Within r²SCAN, Co2NiZnN [P4/mmm] is found to have a mean Bader charge (Co) of 0.42 e, a mean Bader charge (Ni) of 0.25 e, a mean Bader charge (Zn) of 0.26 e and a mean Bader charge (N) of -1.35 e.